Simulation summary

compound	system	functional	remark	result
bond-breaking step that turns adsorbed Ni(C2H5)Cl into adsorbed Ni(C2H4)Cl plus hydrogen adatom on Al/Ni-terminated NiAl(110)	-	r2SCAN+rVV10//rev-vdW-DF2	this method puts whole depositions too far uphill	reaction energy with each species adsorbed separately -0.22 eV
reaction Rh(cod)(Cp)* → Rh(cyclo[CCHCHCHCH])(cod)* + H* on Rh(111)	cod: 1,5-cyclooctadiene	RPBE//rev-vdW-DF2	this method puts whole depositions too far uphill	reaction energy with each species adsorbed separately -1.05 eV
the reaction Ni(cyclo[C(CHCH3)CHCHCHCH])(EtCp)* → Ni(EtCp)* + cyclo[C(CHCH3)CHCHCHCH]* on Ni(111)	-	RPBE//rev-vdW-DF2	this method puts whole depositions too far uphill	reaction energy with each species adsorbed separately -1.31 eV
bare Cu(111)	reaction [C6H5S]* + RuO4 → [C6H5S]ORuO3* at a full inhibitor layer of benzenethiol (bound by PhSH → C6H5S* + ½ H2; 5.4 per nm²), less one molecule per cell,, 1.48 nm² cell	r2SCAN+rVV10	not checked against measurements	final-state energy with products adsorbed, relative to reactants at infinite separation -2.06 eV
the reaction HBr* → Br* + H* on Mo(110) precovered with 3.6 Br per nm²	1.12 nm² cell	RPBE//rev-vdW-DF2	not checked against measurements	reaction energy with each species adsorbed separately -2.25 eV
bond-breaking step that turns adsorbed CH3CCHCCH2 into adsorbed CH2CCHCCH2 plus hydrogen adatom on Ni/Si-terminated NiSi(111)	-	r2SCAN+rVV10//rev-vdW-DF2	not checked against measurements	reaction energy with each species adsorbed separately -0.21 eV
Ru(0001) with 4.0 Cl per nm² on its terrace	etch step *RuO3 + *Cl → RuO3Cl(g) (the Ru is an adatom, and takes Cl from the terrace), 1.01 nm² cell	RPBE//r2SCAN+rVV10	not checked against measurements; the product is barely a minimum	E_rxn to the adsorbed product state 0.84 eV
amorphous SiO2 surface bearing 4.1 OH groups per nm²	reaction O-H* + Ru(dmpd)2 → O-Ru(dmpd)* + Hdmpd (Ru(dmpd)2 = bis(2,4-dimethylpentadienyl)ruthenium), A = 1.45 nm² per cell	r2SCAN+rVV10	not checked against measurements; one patch of a glass that a learned potential made; the slab has a lower form	final-state energy with products adsorbed, relative to reactants at infinite separation -0.74 eV; reaction energy from the separated reactants to the separated products 0.94 eV; annealed-surface reaction energy, separated reactants to separated products 0.83 eV; desorption energy of the gaseous by-product 1.68 eV